DFT results

crystal	symmetry	case	method	remark	formation energy [eV]
Ag	Fm-3m	neutral carbon interstitial defect, 27-atom cell, chemical potentials of the pure elements	LDA	doubtful: it includes the strain energy of another functional's geometry	3.62
ordered In0.5Ga0.5P0.5Sb0.5	R3m	neutral interstitial indium, 28-atom cell, chemical potentials of the pure elements	GGA-PBEsol	-	0.93
WS2	-	neutral sulfur vacancy in a sheet, S-rich case, periodic cell with 36 atoms	GGA-PBE	doubtful: it includes the strain energy of another functional's geometry	2.68
ordered Si0.3Ge0.7	R3m	neutral interstitial silicon, Si-rich case, periodic cell with 40 atoms	SevenNet-0 (machine-learned potential)	-	2.10
Ga5AlN6	Cm	neutral gallium vacancy (site 4 of 5), 36-atom cell, chemical potentials of the pure elements	PBE+D3(BJ)	doubtful: it includes the strain energy of another functional's geometry	7.47
Fe3CoB2	Fmm2	neutral iron on the cobalt site, 24-atom supercell at +1.6% (010) epitaxial strain ({110} in tetragonal indexing), pure-element chemical potentials	r²SCAN+rVV10	doubtful: it includes the strain energy of another functional's geometry	0.07
ordered W0.5Mo0.5Te2	P-6m2	neutral tungsten vacancy, 24-atom cell, chemical potentials of the pure elements	vdW-DF	doubtful: it includes the strain energy of another functional's geometry	1.70
ordered In0.5Ga0.5Te	P2/m	neutral indium vacancy (site 2 of 2), 24-atom cell, chemical potentials of the pure elements	GGA-PBE	-	0.48
ordered PbHf0.5Ti0.5O3	Amm2	neutral hafnium on the lead site, 30-atom cell, chemical potentials of the pure elements	GGA-PBEsol	-	-1.88
Cr2GaC MAX phase	-	neutral chromium vacancy, 32-atom cell, chemical potentials of the pure elements	GGA-PBEsol	-	1.65
AlWCN	P3m1	neutral W vacancy, 36-atom cell, from the pure elements	r²SCAN	doubtful: it includes the strain energy of another functional's geometry	2.01
rock salt ScN	Fm-3m	neutral nitrogen vacancy, Sc-rich case, periodic cell with 32 atoms	SevenNet-l3i5 (machine-learned potential)	-	-0.47
MoAlB MAB phase	Cmcm	neutral molybdenum vacancy, 30-atom cell, chemical potentials of the pure elements	r²SCAN	-	2.85
NbMoC2	Pmm2	neutral carbon vacancy (next to 4 Mo and 2 Nb), 32-atom cell, chemical potentials of the pure elements	GGA-PBEsol	-	1.12
BPS4	I222	neutral boron vacancy, +2.4% biaxial (001) strain, 36-atom supercell, elemental reference states	rev-vdW-DF2	-	3.70
HfZrN2	I41/amd	neutral Zr vacancy, 32-atom cell, from the pure elements	PET-OMAD-S (machine-learned potential)	-	3.05
Mn2SnMoO7	Cm	neutral oxygen vacancy (site 1 of 5), 33-atom cell, chemical potentials of the pure elements	LDA	-	3.02
CdHg2Se3	P3m1	neutral mercury vacancy (site 1 of 2), 24-atom cell, chemical potentials of the pure elements	LAK	doubtful: it includes the strain energy of another functional's geometry	1.60
KHgSb	P63/mmc	neutral K vacancy, 24-atom cell, from the pure elements	GGA-PBEsol	doubtful	2.24
CaCN2	R-3m	neutral carbon vacancy, 52-atom cell, chemical potentials of the pure elements	SevenNet-l3i5 (machine-learned potential)	-	2.25
ordered Mg0.2Zn0.8O	R-3m	neutral zinc vacancy (site 1 of 2), 40-atom cell, chemical potentials of the pure elements	MACE-MPA-0 (machine-learned potential)	-	2.91
2H-SiC	P6_3mc	neutral carbon on the silicon site, C-rich case, periodic cell with 36 atoms	LDA	doubtful: it includes the strain energy of another functional's geometry	3.35
orthorhombic RuB2	-	neutral oxygen interstitial defect, B-rich case, periodic cell with 24 atoms	r²SCAN	-	1.04
ordered MoS1.5Se0.5	P-3m1	neutral molybdenum vacancy (next to 6 S), 36-atom cell, chemical potentials of the pure elements	PBE+D3(BJ)	-	6.89